First-principles data

| formula | space group | system | method | remark | result | observed |
|---|---|---|---|---|---|---|
| ilmenite-type MgMnO3 | - | Sn(Mg) defect, 1 out of 8 | PBE+U | - | net μ_spin per cell 2 μB; largest atomic spin magnetic moment 3.634 μB | - |
| NbH | I4/mmm, #139 | (001) slab, 11.8 Å thick | DFT (LDA) | - | DOS near EF (about ±0.2 eV) 0.860 states/eV per atom | - |
| fluorite CaF2 | - | (111) slab, 12.6 Å thick | DFT-PBE | - | ionization potential (IP) 8.03 eV | CaF2 (Fm-3m): ionisation energy 11.96 eV (printed as work function, counted from valence band top) |
| Zn2Cd3S4Te | I-4m2, #119 | neutral Te(Zn) defect, supercell size: 30 atoms, reference: pure elements | DFT (LDA) | doubtful: it includes the strain energy of another functional's geometry | energy of formation 2.76 eV | - |